Simulation summary

| crystal | case | method | remark | base-10 logarithm of the forward reaction rate constant in s⁻¹ at 200 °C | base-10 logarithm of the forward reaction rate constant in s⁻¹ at 300 °C | base-10 logarithm of the forward reaction rate constant in s⁻¹ at 400 °C |
|---|---|---|---|---|---|---|
| reaction Rh(acac)(cod)* → Rh(CH3C(O)CHC(CH2)O)(cod)* + H* on Rh(111) precovered with 23.5 B per nm² | 1.57 nm² cell, acac: acetylacetonate, cod: 1,5-cyclooctadiene | harmonic transition-state theory on r2SCAN+rVV10//rev-vdW-DF2 | the same calculation in rev-vdW-DF2 missed its lab check on clean surfaces' barriers; the surface itself rearranges; an adsorbed state may be short-lived; the layer has a lower arrangement that the search missed; the search may have missed a lower arrangement of the layer; the slab's lower magnetic state isn't used; may be too fast, as any rise to the separated fragments isn't counted | -0.1 | 2.1 | 3.6 |